Calculated properties

V_O defect in a stack of a-HfO$_2$ sandwiched between TiN(111) electrodes, with added O at an areal density of 5.2 nm⁻², site in the amorphous HfO$_2$ film with 4 Hf bonds, 3.6 Å from the electrode's outermost plane at interface 1, 8.6×10¹³ cm⁻² by LAK (remark: one site in one model; includes a wider rearrangement of the stack; not checked against measurements) => E$_{form}$ (E$_F$ = electrode Fermi level, μ referenced to molecular O$_2$) 5.90 eV, O scavenging energy with the electrode interior taking up this site's O interstitially (negative = energy gain) 7.29 eV, oxygen scavenging energy of this site, with the O filling an existing N vacancy of the electrode (negative = favorable) 1.11 eV, ΔE for O transfer from this site to the nearest interface (negative = exothermic) -0.03 eV